Computed values

TiVMn2S8 (space group P-1); HSE06 (remark: doubtful: it includes the strain energy of another functional's geometry); E_rel (reference: P-1 ordering, 67% unlike pairs): 0.152 meV per atom
AgCu2O4 (space group #2), P-1 order with 50% unlike pairs; MACE-MPA-0 (machine-learned potential) (remark: doubtful: it relaxed to a cell whose proportions differ from the given one's by over 8%); E_rel (reference: P-1 ordering, 67% unlike pairs): 29.73 meV per atom
Mg3Zr2TaZn3Sn3 (space group #2), P-1 order with 44% unlike pairs; GAM (remark: doubtful: it includes the strain energy of another functional's geometry); E_rel (reference: P-1 ordering, 67% unlike pairs): -2.461 meV per atom